First-principles data

BaPd2Au (R-3m) by PET-OMAD-S (machine-learned potential) => formation energy per atom -0.45 eV/atom
Sn₂Mo₂SSe₇ (P3m1) by rVV10 => formation energy per atom -0.25 eV/atom
Fe₄GaAlSn₂ (Pmmm) by DFT (PBEsol) => formation energy per atom 0.01 eV/atom
W₂TiMoS₈ (P3m1) by vdW-DF-cx (remark: doubtful: it includes the strain energy of another functional's geometry) => formation energy per atom -1.08 eV/atom
Ba₂O₈IBr₃ (C2) by SOGGA (remark: doubtful: it includes the strain energy of another functional's geometry) => formation energy per atom -0.96 eV/atom
Zr₆PtZn (Pm3̄) by DFT (r2SCAN) => formation energy per atom -0.36 eV/atom
RbLiHgSe₂ (I4̄m2) by DFT (r2SCAN) => formation energy per atom -1.03 eV/atom
LiMgZrAu (F4̄3m) by revTPSS => formation energy per atom -0.36 eV/atom
TaTi4Al5 (P4/mmm) by SevenNet-0 (machine-learned potential) => formation energy per atom -0.43 eV/atom
AgInSe₂ (P3m1) by DFT (r2SCAN) => formation energy per atom -0.44 eV/atom; vs measured: AgInSe2 (I-42d): formation enthalpy = -241.8 kJ/mol
Nb₂MoRu (Fm3̄m) by MS2 => formation energy per atom -0.24 eV/atom
In₂GaAlAs₄ (P3m1) by DFT (PBEsol) => formation energy per atom -0.25 eV/atom
Fe₇Al₂ (P3̄m1) by r²SCAN+rVV10 (remark: doubtful: it includes the strain energy of another functional's geometry) => formation energy per atom -0.17 eV/atom
D03 Fe₃Ga by DFT (r2SCAN) => formation energy per atom -0.06 eV/atom
CaLaAgS₃ (P2₁/m) by DFT (PBEsol) => formation energy per atom -1.67 eV/atom
NaTl₄Br₃I₂ (C2/m) by DFT (r2SCAN) => formation energy per atom -1.12 eV/atom
ScTiCu₄GaAl (P4/mmm) by DFT (r2SCAN) => formation energy per atom -0.38 eV/atom
Au2Bi2O2SSe (P4mm) by r²SCAN+rVV10 => formation energy per atom -0.61 eV/atom
MgCd₂STe₂ (P3m1) by PET-MAD-S 1.6 (machine-learned potential) => formation energy per atom -0.84 eV/atom
RbLaSe₂ (P3̄m1) by DFT (LDA) (remark: doubtful: it includes the strain energy of another functional's geometry) => formation energy per atom -1.73 eV/atom
Nb₂Ag (I4/mmm) by DFT (PBEsol) => formation energy per atom 0.11 eV/atom
Na2La2Se3S (Cm) by r²SCAN+D3(BJ)-ATM (remark: doubtful: it includes the strain energy of another functional's geometry) => formation energy per atom -2.07 eV/atom
KNaZn₂Sb₂ (P3̄m1) by MS2 (remark: doubtful: it includes the strain energy of another functional's geometry) => formation energy per atom -0.32 eV/atom
WPd₃ (P6₃/mmc) by MACE-MPA-0 (machine-learned potential) => formation energy per atom 0.02 eV/atom
ZnIn4P4S (R3m) by hybrid DFT (HSE06) => formation energy per atom -0.43 eV/atom
ZnTlAlS3Te (P1) by hybrid DFT (HSE06) => formation energy per atom -0.67 eV/atom
HfZrAl4 (F-43m) by hybrid DFT (HSE06) => formation energy per atom -0.55 eV/atom
tetradymite (Bi₂Te₂S) by vdW-DF2 => formation energy per atom -0.32 eV/atom
Ta₃NbAsBi₃ (Cm) by PET-OMAD-S (machine-learned potential) => formation energy per atom 0.16 eV/atom
Mg₂PbHgTe₄ (P3m1) by DFT (LDA) => formation energy per atom -0.46 eV/atom
Zn₄AlGa₃P₄O₄ (P1) by MACE-MPA-0 (machine-learned potential) => formation energy per atom -0.99 eV/atom
CsCaAs (P4/nmm) by WC => formation energy per atom -1.04 eV/atom